DFT results

crystal  space group  system  functional  remark  result  lab value
haradaite (SrVSi₂O₇)  -  -  HSE12s  -  calculated largest eigenvalue gap in the neighborhood of the Fermi level 5.215 eV; calculated electronic gap between occupied and empty levels 5.215 eV; largest local spin magnetic moment μ_spin 0.816 Bohr magnetons  -
Sb2Se2Te  R-3m  Ga substituting for Sb, 1 in 26  PBE0  -  calculated largest eigenvalue gap in the neighborhood of the Fermi level 1.567 eV; calculated electronic gap between occupied and empty levels 1.567 eV  -
BaSrAg₂P₂  P-3m1, #164  Te_P defect, 1 in 8  HSE06 hybrid DFT  -  calculated largest eigenvalue gap in the neighborhood of the Fermi level 0.689 eV; calculated electronic gap between occupied and empty levels 0.000 eV  -
Cd₂Zn₄S₅Se  Cm, #8  -  DD-PBE0  -  calculated largest eigenvalue gap in the neighborhood of the Fermi level 2.441 eV; calculated electronic gap between occupied and empty levels 2.441 eV  -
WMoSTe₃  Cm, #8  Cr_W defect, 1 in 4  r2SCAN meta-GGA  -  calculated largest eigenvalue gap in the neighborhood of the Fermi level 0.413 eV; calculated electronic gap between occupied and empty levels 0.413 eV  -
MgAlNO  Pca2₁, #29  -  DD-RSH-CAM  -  calculated largest eigenvalue gap in the neighborhood of the Fermi level 5.663 eV; calculated electronic gap between occupied and empty levels 5.663 eV  -
trirutile Ta₂VO₆  -  Ga_V defect, 1 in 4  HSE06 hybrid DFT  not the ground state; doubtful: the moment doesn't fit the electron count, so bands are partly filled on this k-mesh  calculated largest eigenvalue gap in the neighborhood of the Fermi level 1.020 eV; calculated electronic gap between occupied and empty levels 0.000 eV; net spin magnetic moment per cell 9 Bohr magnetons; largest local spin magnetic moment μ_spin 2.540 Bohr magnetons  -
BaAu₂GeTe₄  I222, #23  Sn_Ge defect, 1 in 4  PBE0  doubtful  calculated largest eigenvalue gap in the neighborhood of the Fermi level 1.104 eV  -
Sn3Pt2S8Se2  P3m1  -  r2SCAN+D3(BJ)  -  calculated largest eigenvalue gap in the neighborhood of the Fermi level 0.646 eV; calculated electronic gap between occupied and empty levels 0.646 eV  -
Cd₂HgZnSe₄  Amm2, #38  neutral V_Cd defect, 32-atom cell  r2SCAN meta-GGA  -  calculated largest eigenvalue gap in the neighborhood of the Fermi level 0.768 eV; calculated electronic gap between occupied and empty levels 0.000 eV  -
In₄Al₃P₅Sb₂  Cm, #8  -  CAM-B3LYP  -  calculated largest eigenvalue gap in the neighborhood of the Fermi level 3.622 eV; calculated electronic gap between occupied and empty levels 3.622 eV  -
Hf₂SnSSe₅  P3m1, #156  -  rVV10  -  calculated largest eigenvalue gap in the neighborhood of the Fermi level 0.404 eV; calculated electronic gap between occupied and empty levels 0.404 eV  -
Mg5Ni3O8  R-3m  neutral Mg vacancy (site 2 of 3), 32-atom cell  DD-r2SCANH  doubtful: the moment doesn't fit the electron count, so bands are partly filled on this k-mesh  calculated largest eigenvalue gap in the neighborhood of the Fermi level 4.256 eV; calculated electronic gap between occupied and empty levels 0.000 eV; net spin magnetic moment per cell 11.5 Bohr magnetons; largest local spin magnetic moment μ_spin 1.696 Bohr magnetons  -
2H-tungsten diselenide  -  Sb_Se defect, 1 in 16  r2SCAN+rVV10  -  calculated largest eigenvalue gap in the neighborhood of the Fermi level 1.052 eV; calculated electronic gap between occupied and empty levels 0.000 eV  undoped WSe2 (layer-type, P63/mmc): band gap = 1.2 eV
Pb₄CdSe₂Te₃  Cm, #8  S_Se defect (next to 3 Cd and 3 Pb), 1 in 6  TPSSh  -  calculated largest eigenvalue gap in the neighborhood of the Fermi level 0.966 eV; calculated electronic gap between occupied and empty levels 0.966 eV  -
Bi₄Ta₂O₁₁  P-1, #2  Ge_Ta defect (site 2 of 2), 1 in 4  DFT (PBEsol)  -  calculated largest eigenvalue gap in the neighborhood of the Fermi level 2.571 eV; calculated electronic gap between occupied and empty levels 0.000 eV  -